Simulation summary

HSE06 hybrid DFT predicts that the C_O-Hf_Al complex in α-aluminium oxide (0 charge state, S = 1/2, symmetry close to C1) has an integrated spin density summed over all Al sites of 0.03 electrons, an integrated spin density summed over all C sites of 0.74 electrons, an integrated spin density summed over all Hf sites of 0.07 electrons and an integrated spin density summed over all O sites of 0.16 electrons.